Calculated properties

HfZrS2Se2 (P3m1), 1 + 1 superlattice by PET-MAD-S 1.6+D3(BJ) (machine-learned potential) → elastic constant C44 7.93 GPa
BiAuBa (P6_3/mmc, hexagonal) by RPBE → elastic constant C44 17.01 GPa, Poisson's ratio (Hill average) 0.266, longitudinal speed of sound in a polycrystal 2.740 km/s, transverse speed of sound in a polycrystal 1.548 km/s, elastic Debye temperature 156.5 K
Hg2ZnSTe2 (P3m1, trigonal) by Stillinger-Weber (force field) → elastic constant C44 16.88 GPa, highest zone-centre vibration of the computed cell 393.7 cm⁻¹
W2ZrHfC2 (P3m1, trigonal), 1 + 1 superlattice by PET-MAD-S 1.6 (machine-learned potential) → elastic constant C44 44.84 GPa
NbTaNaKO6 (R3, rhombohedral), 1 + 1 superlattice by SevenNet-l3i5 (machine-learned potential) → elastic constant C44 16.83 GPa, highest zone-centre vibration of the computed cell 898.5 cm⁻¹, Poisson's ratio (Hill average) 0.400, longitudinal speed of sound in a polycrystal 5.665 km/s, transverse speed of sound in a polycrystal 2.311 km/s, elastic Debye temperature 330.4 K
HgZnSTe (P3m1, trigonal) by Stillinger-Weber (force field) → elastic constant C44 21.65 GPa, highest zone-centre vibration of the computed cell 399.8 cm⁻¹
MgPtHgSi (P63mc) by PET-OMAD-S (machine-learned potential) → elastic constant C44 38.48 GPa
WTiSeS (P3m1, trigonal) by PET-OMAD-S (machine-learned potential) → elastic constant C44 156.4 GPa, highest zone-centre vibration of the computed cell 363.5 cm⁻¹
NiPtCoFe (R3m, rhombohedral) by EAM (force field) → elastic constant C44 45.09 GPa
Zr2TiHfN4 (P-6m2, hexagonal), 1 + 1 superlattice by PET-OMAD-S (machine-learned potential) → elastic constant C44 125.7 GPa, Poisson's ratio (Hill average) 0.253, longitudinal speed of sound in a polycrystal 7.054 km/s, transverse speed of sound in a polycrystal 4.055 km/s, elastic Debye temperature 602.3 K
CuCoTi2 (P4/nmm, tetragonal) by PET-OMat-S (machine-learned potential) → elastic constant C44 74.26 GPa, Poisson's ratio (Hill average) 0.307, longitudinal speed of sound in a polycrystal 5.816 km/s, transverse speed of sound in a polycrystal 3.067 km/s, elastic Debye temperature 425.1 K
WMoS4 (P-6m2) by GFN1-xTB (tight binding) (remark: doubtful: it relaxed to a cell whose proportions differ from the given one's by over 8%) → elastic constant C44 9.72 GPa, Poisson's ratio (Hill average) 0.278